Calculated properties

Compound, Space group, System, Theory, Remark, Highest zone-center phonon [cm-1]
cubic PtRhGe, F-43m, -, PET-OMat-S (machine-learned potential), without LO-TO splitting, 235
PdSi2, I4/mcm, -, SevenNet-0 (machine-learned potential), without LO-TO splitting, 404
rhombohedral Al3In2P5, R3m, -, PET-OMat-S (machine-learned potential), without LO-TO splitting, 454
In7N3As3Sb, Imm2, -1.6% uniaxial strain along [001], GGA-PBEsol, without LO-TO splitting, 486